* HF₂⁻ attack on a SiHF₂-GeH₃ cluster representing SiGe with Si–Ge bond rupture in aqueous medium, with 3 extra explicit water molecules and 1 M etchant, via an associative route: ωB97M-V/SMD//B3LYP-D4 (remark: this method missed its lab check; in ωB97M-V/SMD it lies below a neighboring minimum, so is no barrier from that side) ΔG of TS1 for Si-F bond formation at 25 °C with respect to the separate reactants 18.0 kJ/mol, ΔG(isolated reactants → H-transfer TS4) at 25 °C -11.3 kJ/mol
* aqueous reaction SiF₃-NHSiH₃ + HF₂⁻ (Si–N scission, SiN_x cluster model), with 3 extra explicit water molecules and 1 M etchant, via an associative route: DLPNO-CCSD(T)/CBS//B3LYP-D4 plus ωB97M-V/SMD solvation (remark: this method missed its lab check; the vibrations don't confirm a saddle) ΔG of TS1 for Si-F bond formation at 25 °C with respect to the separate reactants 25.1 kJ/mol
* splitting of the Si–O linkage of SiF₃-OSi(NH₂)₃ (a molecular model of silicon oxynitride) by the HF₂⁻ anion in aqueous media, with 3 extra explicit water molecules and 1 M etchant, via an associative route: ωB97M-V/SMD//B3LYP-D4 (remark: this method missed its lab check; no saddle was found, so a constrained structure stands in for it) first transition-state free energy with respect to infinitely separated reactants (silicon–oxygen bond formation and hydrogen transfer, 25 °C) 30.0 kJ/mol
* Si–Si bond oxidation by HO₂⁻ in water at a SiF₂-Si edge site of the H-capped Si10 cage cluster modeling Si(100), stepwise oxidative pathway, 1 M etchant, 3 added explicit waters: LC-ωPBE-D3(BJ)/SMD//B3LYP-D4 (remark: this method missed its lab check; no saddle was found, so a constrained structure stands in for it) ΔG of TS1 for Si-O bond formation at 25 °C with respect to the separate reactants 31.1 kJ/mol
* H₃PO₄-mediated aqueous Si–O bond hydrolysis in the Si(NH₂)₂(OH)-OSiH₃ cluster model of SiO_xN_y, with 3 extra explicit water molecules and 1 M etchant, via an associative route: ωB97M-V/SMD//B3LYP-D4 (remark: this method missed its lab check; the vibrations don't confirm a saddle) first transition-state free energy with respect to infinitely separated reactants (silicon–oxygen bond formation and hydrogen transfer, 25 °C) 11.1 kJ/mol
* HO₂⁻-induced In–O scission in In(OH)₂(H₂O)-OIn(OH)₂(H₂O) (a cluster mimicking In₂O₃) in aqueous medium via a pathway that preserves the reagent's O–O bond, 3 extra explicit H2O, [etchant] = 1 M, incoming ligand coordinates to the metal first: ωB97M-V/C-PCM//B3LYP-D4 (remark: this method missed its lab check; no saddle was found, so a constrained structure stands in for it; includes the metal's uptake of water; the metal may hold too few waters; forms with a further bridge, which can be much lower, were left out) ΔG of TS1 for In-O bond formation at 25 °C with respect to the separate reactants -82.1 kJ/mol
* splitting of the Si–Br bond in Si(SiH₃)₃–Br (a cluster mimicking Si after halogen-based etching) by molecular water under aqueous conditions, 3 additional explicit water molecules, pure water, associative mechanism: LC-ωPBE-D3(BJ)/SMD//B3LYP-D4 (remark: this method missed its lab check; no saddle was found, so a constrained structure stands in for it) ΔG of TS1 for Si-O bond formation at 25 °C with respect to the separate reactants 24.1 kJ/mol
* aqueous cleavage of the Si-O bond of Si(OH)2-O in the ring Si(OH)2O(Si(OH)2O)3 (a cluster model of SiO2) by acid hydrolysis with H3O⁺, with 3 extra explicit water molecules and 1 M etchant, via an associative route: ωB97M-V/C-PCM//B3LYP-D4 (remark: this method missed its lab check; in ωB97M-V/SMD it lies below a neighboring minimum, so is no barrier from that side; probably too high, as the hydronium must stay beside the bond) ΔG of TS1 for Si-O bond formation at 25 °C with respect to the separate reactants 66.3 kJ/mol, ΔG(separated reactants → TS2) at 25 °C (H transfer) 76.9 kJ/mol
* the aqueous oxidation of the Si-H bond of Si(GeH3)2(OH)-H (a cluster model of SiGe) by H2O2, 3 further explicit waters, etchant at 1 mol/L, multistep oxidation: ωB97M-V/SMD//B3LYP-D4 (remark: this method missed its lab check; in ωB97M-V/SMD it lies below a neighboring minimum, so is no barrier from that side) first transition-state free energy with respect to infinitely separated reactants (silicon–oxygen bond formation and hydrogen transfer, 25 °C) 83.2 kJ/mol
* the aqueous cleavage of the Ge-O bond of GeCl3-OGeH3 (a cluster model of GeO2) by F⁻, 3 further explicit waters, etchant at 1 mol/L, associative path: LC-ωPBE-D3(BJ)/SMD//B3LYP-D4 (remark: this method missed its lab check; in ωB97M-V/SMD it lies below a neighboring minimum, so is no barrier from that side) ΔG of TS1 for Ge-F bond formation at 25 °C with respect to the separate reactants 44.2 kJ/mol
* reaction of SiF₃-N(SiH₃)₂ (SiN cluster model) with liquid water to break the Si-N bond, 3 additional explicit water molecules, pure water, associative mechanism: ωB97M-V/C-PCM//B3LYP-D4 (remark: this method missed its lab check; no saddle was found, so a constrained structure stands in for it) first transition-state free energy with respect to infinitely separated reactants (silicon–oxygen bond formation and hydrogen transfer, 25 °C) 34.6 kJ/mol
* the aqueous oxidation of the Si-H bond of SiH2(GeH3)-H (a cluster model of SiGe) by H2O2, 3 further explicit waters, etchant at 1 mol/L, multistep oxidation: ωB97M-V/SMD//B3LYP-D4 (remark: this method missed its lab check; in ωB97M-V/SMD it lies below a neighboring minimum, so is no barrier from that side) free energy of activation from the separated reactants to the first transition state at 25 °C (Si–O bond formation with 2 hydrogen transfers) 102.5 kJ/mol
* the aqueous oxidation of the Si-H bond of SiH(GeH3)F-H (a cluster model of SiGe) by HO2⁻, 3 further explicit waters, etchant at 1 mol/L, multistep oxidation: PBE0-D3(BJ)/SMD//B3LYP-D4 (remark: this method missed its lab check; no saddle was found, so a constrained structure stands in for it; in ωB97M-V/SMD it lies below a neighboring minimum, so is no barrier from that side) ΔG of TS1 for Si-O bond formation at 25 °C with respect to the separate reactants 22.4 kJ/mol
* Ge(OH)₃–SnH₃ + H2O (aqueous Ge–Sn cleavage, GeSn cluster model), 3 additional explicit water molecules, pure water, associative mechanism: ωB97M-V/SMD//B3LYP-D4 (remark: this method missed its lab check; in ωB97M-V/SMD it lies below a neighboring minimum, so is no barrier from that side) free energy of activation from the separated reactants to the first transition state at 25 °C (Ge–O bond formation with 2 hydrogen transfers) 90.7 kJ/mol
* aqueous cleavage of the Hf-O bond of Hf(OH)3-OTi(OH)3 (a cluster model of doped or mixed HfO2) by HF2⁻, 3 extra explicit H2O, [etchant] = 1 M, incoming ligand coordinates to the metal first: LC-ωPBE-D3(BJ)/SMD//B3LYP-D4 (remark: this method missed its lab check; the vibrations don't confirm a saddle; includes the metal's uptake of water; the metal may hold too few waters; forms with a further bridge, which can be much lower, were left out) ΔG of TS1 for Hf-F bond formation at 25 °C with respect to the separate reactants -6.6 kJ/mol
* wet-etch reaction in which OH⁻(aq) breaks the Si-Si bond of silicon native oxide modeled as a SiH(OSiH₃)₂-SiH₃ cluster, with 3 extra explicit water molecules and 1 M etchant, via an associative route: ωB97M-V/SMD//B3LYP-D4 (remark: this method missed its lab check; in ωB97M-V/SMD it lies below a neighboring minimum, so is no barrier from that side) first transition-state free energy with respect to infinitely separated reactants (silicon–oxygen bond formation and hydrogen transfer, 25 °C) 35.7 kJ/mol, Gibbs energy ΔG of transition state 3 (hydrogen transfer step) with respect to infinitely separated reactants at 25 °C -21.6 kJ/mol